DFT results

PbCd4S3Te2 (I4/mmm) was studied in DFT-r2SCAN, where its energy of formation equals -0.52 eV per atom.

Within DFT-PBEsol, K2AgAuTe2 (P-6m2) is found to have an energy of formation of -0.62 eV per atom.

Within DFT-r2SCAN, Ti2CoPt2CuAl2 (P-4m2) (remark: not the ground state; doubtful: it includes the strain energy of another functional's geometry) is found to have an energy of formation of -0.84 eV per atom.

MgCd2SSe2 (Imm2) was studied in MACE-MPA-0 (machine-learned potential), where its energy of formation equals -0.86 eV per atom.

SiSb4S7 (P-3m1) was studied in r2SCAN+rVV10, where its energy of formation equals -0.24 eV per atom.

Sr4ZnSi3 (Pmm2) was studied in DFT-r2SCAN, where its energy of formation equals -0.45 eV per atom.

Within DFT-r2SCAN, Ag2InGaO4 (P-31m) is found to have an energy of formation of -1.34 eV per atom.

Within BEEF-vdW, Pt3AuSn8 (R-3) (remark: doubtful: it includes the strain energy of another functional's geometry) is found to have an energy of formation of -0.25 eV per atom.